First-principles data

zinc-blende ZnSe [F-43m], interstitial Se, charge 0, atom: Se with 1 Se at 2.33 Å and 2 Zn at 2.37 to 2.47 Å, part of the defect by r2SCAN ΔSCF (remark: such values missed their lab check, which had only other elements) -> Se 3d binding energy shift with respect to the pristine bulk -0.24 eV, Se 3d BE shift due to initial-state effects, relative to the perfect lattice -0.17 eV, final-state term of the Se 3d CLS (referenced to the defect-free bulk) -0.07 eV